Calculated properties

Task: estimate the HSE result for Au on Ga's site in zinc-blende GaP (F-43m) (in its lowest form at each charge) (remark: not checked against measurements).
Answer: variation in defect formation energy with Fermi level at the top of the valence band, charge state -1, isotropic volume change of -1.5% 20 meV, variation in defect formation energy with Fermi level at the top of the valence band, charge state -1, isotropic volume change of +1.5% -20 meV, strain-induced change in formation energy of the defect in charge state -1 with the Fermi level at the valence band maximum, most favourable orientation, (001) biaxial strain of -2% -138 meV, strain-induced change in formation energy of the defect in charge state -1 with the Fermi level at the valence band maximum, most favourable orientation, (001) biaxial strain of +2% -314 meV, E_form(ε = -1%) − E_form(ε = 0), uniaxial σ ∥ [110], q = -1, EF = EV, lowest-energy orientation -99 meV and E_form(ε = +1%) − E_form(ε = 0), uniaxial σ ∥ [110], q = -1, EF = EV, lowest-energy orientation -78 meV

Task: estimate the HSE result for a native C interstitial neighboring a substitutional Al impurity (C_i–Al_C) in cubic diamond (C) (in its lowest form at each charge) (remark: the spin is unsure).
Answer: variation in defect formation energy with Fermi level at the top of the valence band, charge state -1, isotropic volume change of -1.5% 909 meV, variation in defect formation energy with Fermi level at the top of the valence band, charge state -1, isotropic volume change of +1.5% -890 meV, strain-induced change in formation energy of the defect in charge state -1 with the Fermi level at the valence band maximum, most favourable orientation, (001) biaxial strain of -2% 1209 meV, strain-induced change in formation energy of the defect in charge state -1 with the Fermi level at the valence band maximum, most favourable orientation, (001) biaxial strain of +2% -2746 meV, E_form(ε = -1%) − E_form(ε = 0), uniaxial σ ∥ [110], q = -1, EF = EV, lowest-energy orientation 257 meV and E_form(ε = +1%) − E_form(ε = 0), uniaxial σ ∥ [110], q = -1, EF = EV, lowest-energy orientation -751 meV

Task: estimate the HSE result for Ta substituting for Sn neighboring Ga substituting for Sn (Ta_Sn–Ga_Sn) in rutile SnO2 (P4_2/mnm, No. 136) (in its lowest form at each charge) (remark: the supercell may bias an open shell's anisotropy; not checked against measurements).
Answer: variation in defect formation energy with Fermi level at the top of the valence band, charge state +1, isotropic volume change of -1.5% -104 meV, variation in defect formation energy with Fermi level at the top of the valence band, charge state +1, isotropic volume change of +1.5% 95 meV, change in defect formation energy at -2% biaxial strain in the (001) plane for charge state +1, with the Fermi level at the VBM -136 meV, change in defect formation energy at +2% biaxial strain in the (001) plane for charge state +1, with the Fermi level at the VBM 84 meV, strain-induced shift in formation energy for charge state q = +1 with EF at the valence band maximum, uniaxial stress along [100], ε = -1% -15 meV and strain-induced shift in formation energy for charge state q = +1 with EF at the valence band maximum, uniaxial stress along [100], ε = +1% 9 meV

Task: estimate the HSE result for Y substituting for Zr neighboring N substituting for O (Y_Zr–N_O) in monoclinic ZrO2 (P2_1/c, No. 14) (in its lowest form at each charge) (remark: not checked against measurements).
Answer: variation in defect formation energy with Fermi level at the top of the valence band, charge state +4, isotropic volume change of -1.5% 318 meV, variation in defect formation energy with Fermi level at the top of the valence band, charge state +4, isotropic volume change of +1.5% -362 meV, change in defect formation energy at -2% biaxial strain in the (001) plane for charge state +4, with the Fermi level at the VBM -30 meV, change in defect formation energy at +2% biaxial strain in the (001) plane for charge state +4, with the Fermi level at the VBM -402 meV, strain-induced shift in formation energy for charge state q = +4 with EF at the valence band maximum, uniaxial stress along [100], ε = -1% 38 meV and strain-induced shift in formation energy for charge state q = +4 with EF at the valence band maximum, uniaxial stress along [100], ε = +1% -53 meV

Q: What does HSE give for N substituting for O neighboring Hf substituting for Si (N_O–Hf_Si) in α-quartz SiO2 (P3_221, No. 154) (in its lowest form at each charge) (remark: the pair may not be bound; the supercell may bias an open shell's anisotropy; not checked against measurements)?
A: The change in defect formation energy at -1.5% volumetric strain under hydrostatic deformation, charge state 0 is 80 meV, the change in defect formation energy at +1.5% volumetric strain under hydrostatic deformation, charge state 0 is -75 meV, the change in defect formation energy at -2% biaxial strain in the (001) plane for charge state 0 is 212 meV, the change in defect formation energy at +2% biaxial strain in the (001) plane for charge state 0 is -191 meV, the formation enthalpy change of the defect in charge state 0 with uniaxial loading along [100] to -1% strain, preferred orientation is -9 meV and the formation enthalpy change of the defect in charge state 0 with uniaxial loading along [100] to +1% strain, preferred orientation is -83 meV.

Task: estimate the HSE result for Mg substituting for Si neighboring Cl substituting for C (Mg_Si–Cl_C) in 4H-SiC (in its lowest form at each charge) (remark: not checked against measurements).
Answer: variation in defect formation energy with Fermi level at the top of the valence band, charge state +1, isotropic volume change of -1.5% 337 meV, variation in defect formation energy with Fermi level at the top of the valence band, charge state +1, isotropic volume change of +1.5% -333 meV, change in defect formation energy at -2% biaxial strain in the (001) plane for charge state +1, with the Fermi level at the VBM 848 meV, change in defect formation energy at +2% biaxial strain in the (001) plane for charge state +1, with the Fermi level at the VBM -698 meV, E_form(ε = -1%) − E_form(ε = 0), uniaxial σ ∥ [100], q = +1, EF = EV, lowest-energy orientation 197 meV and E_form(ε = +1%) − E_form(ε = 0), uniaxial σ ∥ [100], q = +1, EF = EV, lowest-energy orientation -166 meV

Q: What does HSE give for N substituting for O neighboring Al substituting for Si (N_O–Al_Si) in tetragonal ZrSiO4 (I4_1/amd, No. 141) (in its lowest form at each charge) (remark: the supercell may bias an open shell's anisotropy; not checked against measurements)?
A: The variation in defect formation energy with Fermi level at the top of the valence band, charge state +3, isotropic volume change of -1.5% is 170 meV, the variation in defect formation energy with Fermi level at the top of the valence band, charge state +3, isotropic volume change of +1.5% is -178 meV, the change in defect formation energy at -2% biaxial strain in the (001) plane for charge state +3, with the Fermi level at the VBM is 355 meV, the change in defect formation energy at +2% biaxial strain in the (001) plane for charge state +3, with the Fermi level at the VBM is -361 meV, the E_form(ε = -1%) − E_form(ε = 0), uniaxial σ ∥ [100], q = +3, EF = EV, lowest-energy orientation is 64 meV and the E_form(ε = +1%) − E_form(ε = 0), uniaxial σ ∥ [100], q = +3, EF = EV, lowest-energy orientation is -111 meV.

Task: estimate the HSE result for Sc substituting for Hf neighboring N substituting for O (Sc_Hf–N_O) in orthorhombic hafnium oxide HfO2 (Pca2_1, No. 29) (in its lowest form at each charge) (remark: the supercell may bias an open shell's anisotropy; not checked against measurements).
Answer: variation in defect formation energy with Fermi level at the top of the valence band, charge state +1, isotropic volume change of -1.5% 89 meV, variation in defect formation energy with Fermi level at the top of the valence band, charge state +1, isotropic volume change of +1.5% -95 meV, change in defect formation energy at -2% biaxial strain in the (001) plane for charge state +1, with the Fermi level at the VBM 51 meV, change in defect formation energy at +2% biaxial strain in the (001) plane for charge state +1, with the Fermi level at the VBM -73 meV, strain-induced shift in formation energy for charge state q = +1 with EF at the valence band maximum, uniaxial stress along [100], ε = -1% -26 meV and strain-induced shift in formation energy for charge state q = +1 with EF at the valence band maximum, uniaxial stress along [100], ε = +1% 24 meV

Task: estimate the HSE result for Sc substituting for Mg neighboring Li substituting for Mg (Sc_Mg–Li_Mg) in periclase (MgO) (in its lowest form at each charge) (remark: not checked against measurements).
Answer: change in defect formation energy at -1.5% volumetric strain under hydrostatic deformation, charge state 0 47 meV, change in defect formation energy at +1.5% volumetric strain under hydrostatic deformation, charge state 0 -46 meV, strain-induced change in formation energy of the defect in charge state 0, most favourable orientation, (001) biaxial strain of -2% 74 meV, strain-induced change in formation energy of the defect in charge state 0, most favourable orientation, (001) biaxial strain of +2% -92 meV, formation enthalpy change of the defect in charge state 0 with uniaxial loading along [110] to -1% strain, preferred orientation 15 meV and formation enthalpy change of the defect in charge state 0 with uniaxial loading along [110] to +1% strain, preferred orientation -22 meV

Q: What does HSE give for a native F interstitial neighboring the Ca vacancy (F_i–V_Ca) in cubic CaF2 (in its lowest form at each charge) (remark: not checked against measurements)?
A: The variation in defect formation energy with Fermi level at the top of the valence band, charge state -1, isotropic volume change of -1.5% is 123 meV, the variation in defect formation energy with Fermi level at the top of the valence band, charge state -1, isotropic volume change of +1.5% is -130 meV, the strain-induced change in formation energy of the defect in charge state -1 with the Fermi level at the valence band maximum, most favourable orientation, (001) biaxial strain of -2% is 147 meV, the strain-induced change in formation energy of the defect in charge state -1 with the Fermi level at the valence band maximum, most favourable orientation, (001) biaxial strain of +2% is -404 meV, the E_form(ε = -1%) − E_form(ε = 0), uniaxial σ ∥ [110], q = -1, EF = EV, lowest-energy orientation is 10 meV and the E_form(ε = +1%) − E_form(ε = 0), uniaxial σ ∥ [110], q = -1, EF = EV, lowest-energy orientation is -62 meV.

Q: What does HSE give for Fe on Al's site in rhombohedral LaAlO3 (R-3c) (in its lowest form at each charge) (remark: rough, as the host's stress is far from linear; the supercell may bias an open shell's anisotropy; not checked against measurements)?
A: The change in defect formation energy at -1.5% volumetric strain under hydrostatic deformation, charge state 0 is 128 meV, the change in defect formation energy at +1.5% volumetric strain under hydrostatic deformation, charge state 0 is -123 meV, the change in defect formation energy at +2% biaxial strain in the (001) plane for charge state 0 is -279 meV, the formation enthalpy change of the defect in charge state 0 with uniaxial loading along [100] to -1% strain, preferred orientation is 28 meV and the formation enthalpy change of the defect in charge state 0 with uniaxial loading along [100] to +1% strain, preferred orientation is -36 meV.

Q: What does HSE give for Ta substituting for Hf neighboring C substituting for O (Ta_Hf–C_O) in ordered Hf0.5Zr0.5O2 (Pc, No. 7) (an ordered alloy, in its lowest form at each charge) (remark: not checked against measurements)?
A: The variation in defect formation energy with Fermi level at the top of the valence band, charge state -1, isotropic volume change of -1.5% is 60 meV, the variation in defect formation energy with Fermi level at the top of the valence band, charge state -1, isotropic volume change of +1.5% is -56 meV, the change in defect formation energy at -2% biaxial strain in the (001) plane for charge state -1, with the Fermi level at the VBM is 43 meV, the change in defect formation energy at +2% biaxial strain in the (001) plane for charge state -1, with the Fermi level at the VBM is -81 meV, the strain-induced shift in formation energy for charge state q = -1 with EF at the valence band maximum, uniaxial stress along [100], ε = -1% is -9 meV and the strain-induced shift in formation energy for charge state q = -1 with EF at the valence band maximum, uniaxial stress along [100], ε = +1% is 5 meV.